Calculated properties

Q: What does RPA, on RPBE's structures give for the (20-1) surface of Ca2Pt2Al (C2/c)?
A: The RPA adsorption energy of CO is -1.27 eV.

Task: estimate the RPA, on RPBE's structures result for the (0001) surface of Hf2TaB6 (P6/mmm) (sites: 2).
Answer: RPA adsorption energy of CO -2.19 eV

Task: estimate the RPA, on RPBE's structures result for the (001) surface of Zr2Be2In (P4/mbm).
Answer: RPA adsorption energy of CO -3.24 eV

Q: What does RPA, on RPBE's structures give for the (0001) surface of Hf2BBi (P63/mmc)?
A: The RPA adsorption energy of CO is -2.79 eV.

Q: What does RPA, on RPBE's structures give for the (110) surface of B2 RuAl?
A: The RPA adsorption energy of CO is -1.82 eV.

Q: What does RPA, on RPBE's structures give for the (0001) surface of HfTiInC (P-3m1) (sites: 2)?
A: The RPA adsorption energy of CO is -2.38 eV.

Q: What does RPA, on RPBE's structures give for the (0001) surface of V2InC (P63/mmc)?
A: The RPA adsorption energy of CO is -1.92 eV.

Task: estimate the RPA, on RPBE's structures result for the (111) surface of fcc Ru.
Answer: RPA adsorption energy of CO -1.54 eV

Task: estimate the RPA, on RPBE's structures result for the (0001) surface of Ti6BAs2 (P-62m).
Answer: RPA adsorption energy of CO -3.56 eV

Q: What does RPA, on RPBE's structures give for the (0001) surface of HfRe2 (P63/mmc)?
A: The RPA adsorption energy of CO is -2.04 eV.

Q: What does RPA, on RPBE's structures give for the (010) surface of TaWB (Cmcm) (sites: 2)?
A: The RPA adsorption energy of CO is -1.06 eV.

Q: What does RPA, on RPBE's structures give for the (11-21) surface of WRu5 (P-62m)?
A: The RPA adsorption energy of CO is -1.97 eV.

Q: What does RPA, on RPBE's structures give for the (111) surface of LaRh3 (Pm-3m) (sites: 2)?
A: The RPA adsorption energy of CO is -1.99 eV.

Q: What does RPA, on RPBE's structures give for the (110) surface of Pr2PtZn (Fm-3m) (sites: 2)?
A: The RPA adsorption energy of CO is -0.85 eV.

Q: What does RPA, on RPBE's structures give for the (001) surface of Sr3Ag2Ge3 (Cmcm)?
A: The RPA adsorption energy of CO is -1.32 eV.

Task: estimate the RPA, on RPBE's structures result for the (110) surface of RuAuBe2 (Fm-3m).
Answer: RPA adsorption energy of CO -1.94 eV

Task: estimate the RPA, on RPBE's structures result for the (001) surface of LaNiRuGe2 (I-4m2).
Answer: RPA adsorption energy of CO -0.42 eV